Computed values

Within r2SCAN+U, CsNa2MnO4 (space group I-42m) is found to have an energy above the ground-state hull of 30 meV per atom and a crystallographic density Dx of 3.75 g/cc.
Within r2SCAN+U, tetragonal Ca2NiCoO6 (space group I4/m) is found to have a partial DOS of Ca 3d states at EF per eV and Ca atom of 0.014, a partial DOS of Ni 3d states at EF per eV and Ni atom of 0.14, a partial DOS of Co 3d states at EF per eV and Co atom of 0.11 and a partial DOS of O 2p states at EF per eV and O atom of 0.23.
Within r²SCAN, trigonal K2Pt(CN)6 (potassium hexacyanoplatinate(IV)) (space group P-31m) is found to have an energy above the ground-state hull of 193 meV per atom, an energy of cohesion of 5.47 eV/atom, a crystallographic density Dx of 2.23 g/cc and an E_form (SOC) of -0.015 eV/atom.
Within r²SCAN, tetragonal Pa2Os2In (space group P4/mbm) is found to have an unscreened Drude ħω_p of 3.30 eV, an unscreened plasma energy (minimum over polarisation directions) of 3.00 eV, a lowest plasmon energy ħω_pl of 16.22 eV, a localized surface plasmon resonance quality factor −ε1/ε2 at 633 nm of 0.16, a total solar absorptance of an opaque surface of 36 % and a visible light transmittance of a 10 nm film of 15 %.
monoclinic SrYNiTe3 (space group C2/m) was studied in r2SCAN+rVV10, where its shortest Ni–Te bond length equals 2.59 Å, its shortest Y–Te bond length equals 3.01 Å and its shortest Sr–Te bond length equals 3.32 Å.
tetragonal Sr2AgIn3Sn4 (space group P-4m2) was studied in r²SCAN, where its CIE L* equals 81, its CIELAB red-green coordinate a* equals 4, its CIE b* equals -2 and its CIELAB chroma C* equals 5.
Within r²SCAN, hexagonal Sc2O2Te (space group P63/mmc) is found to have a real part ε1 of the complex permittivity for 633 nm light of 10 and an ε″(633 nm) of 3.5.
Within r²SCAN, tetragonal La14ScMg (space group P4/mmm) is found to have an electric field gradient (EFG) Vzz at scandium nuclei of -0.63 ×10²¹ V/m², a quadrupole asymmetry parameter for scandium of 0.00, an absolute value of the nuclear quadrupole coupling constant of scandium of 3.36 MHz, a max. NQR freq. (Sc) of 0.720 MHz, an electric field gradient (EFG) Vzz at magnesium nuclei of 0.05 ×10²¹ V/m² and a quadrupole asymmetry parameter for magnesium of 0.00.